First-principles data

Al$_{2}$Ag$_{2}$SeS$_{3}$ in C2, #5 was studied in B3LYP, where its cell volume per atom equals 23.2 Å³ per atom. Within Meep, on r²SCAN, Rh$_{2}$Ru in I4/mmm, #139 is found to have an image contrast of the mask's dense lines of 92.5 % and a mask's best-focus shift between two pitches of 16.2 nm.